Simulation summary

With transition-state theory on r2SCAN+rVV10 (no better than guessing on published processes), we obtain for the initial uptake of (2,4-dimethylpentadienyl)(ethylcyclopentadienyl)ruthenium after the inhibitor acetic acid (100 Pa; a layer with a one-molecule gap in each cell wherever it stays) on bare TiN(100) vs. a-SiO2, σ(OH) = 4.1 nm⁻² (gas-phase precursor at a pressure of 10 Pa) (remark: this method missed its lab check on sticking probabilities; first steps on ideal surfaces, not a film's selectivity; one patch of a glass that a learned potential made; the slab has a lower form; this approach missed its lab check on selectivity; uptake on SiO2 may be too low; uptake on TiN(100) is rough) a log10 of the uptake rate on TiN(100) over that on SiO2 (150 °C) of -17.3 and a log10 of the uptake rate on TiN(100) over that on SiO2 (250 °C) of -14.0.